Formula	Symmetry	Method	Remark	Bulk over shear modulus	Longitudinal sound speed [km/s]	Transverse sound speed [km/s]	Mean sound speed [km/s]	Debye temperature [K]	Minimum lattice thermal conductivity [W/(m K)]
SrCaRh2N2	P-4m2	r²SCAN	metallic, and in good metals electrons carry most of the heat	2.12	5.55	2.99	3.33	384	0.96